Crystal; Symmetry; System; Theory; Result
ScNb₂O₆; P2₁/c; neutral niobium vacancy (VNb), at the Nb-rich extreme; r2SCAN; unrelaxed formation energy 8.07 eV
CaTi5O11; Pnma; neutral O vacancy, site 4c at 0.42 0.25 0.5, O-rich; r2SCAN; unrelaxed formation energy 5.86 eV
BaPt₂Ga₂; P2₁/c; neutral platinum vacancy (VPt), in the platinum-rich limit, 4e position at fractional coordinates 0.37, 0.6, 0.89; r2SCAN; "unrelaxed formation energy 2.49 eV; change of net moment 0.0 μB"
U₃Ni₃Sn₄; I4̄3d; neutral nickel vacancy (VNi), at the Ni-rich extreme; r2SCAN; "unrelaxed formation energy 1.07 eV; change of net moment 0.3 μB"
wolframite-type GaTaO4; P2/c; neutral Ga vacancy, Ga-rich; r2SCAN; "unrelaxed formation energy 11.79 eV; change of net moment 1 μB"
wurtzstannite copper zinc silicon selenide; -; neutral zinc vacancy (VZn), at the Zn-rich extreme; r2SCAN; "unrelaxed formation energy 1.76 eV; change of net moment 0.0 μB"
YZnAsO; P4/nmm; neutral O vacancy, O-rich; r2SCAN; "unrelaxed formation energy 6.75 eV; change of net moment 0.0 μB"
ordered In₀.₅Al₀.₅As; R3m; neutral aluminum vacancy (VAl), at the Al-rich extreme; r²SCAN+rVV10; unrelaxed formation energy 4.54 eV